crystal, system, theory, remark, result
trisilylamine adsorbed on α-cristobalite SiO2(101) with 4.9 single silanols per nm², "molecular adsorption, coverage 0.61 nm⁻²", HSE06-D3//r2SCAN+rVV10, the same calculation in r2SCAN+rVV10 missed its lab check, adsorption energy (negative if bound) -0.61 eV
"C2H2(ads) on Al-terminated CuAl2(001), θ phase", -, optB88-vdW//rev-vdW-DF2, the same calculation in rev-vdW-DF2 missed its lab check, adsorption energy (negative if bound) -2.25 eV; formation energy (against CH4(g) and H2(g)) 2.18 eV
MeNH2 adsorbed on bare C54-TiSi2(001), "molecular adsorption, coverage 0.64 nm⁻²", rev-vdW-DF2, "not checked against measurements; the thin slab distorts; the surface is metastable, as it has a lower form", adsorption energy (negative if bound) -1.42 eV
RuCp2 on bare Ir(111), "molecular adsorption, coverage 0.98 nm⁻²", rev-vdW-DF2, "the same calculation in r2SCAN+rVV10 missed its lab check; partly dissociated, with a bond stretched by over 18%; at best metastable, as a reacted form is lower in r2SCAN+rVV10", adsorption energy (negative if bound) -1.32 eV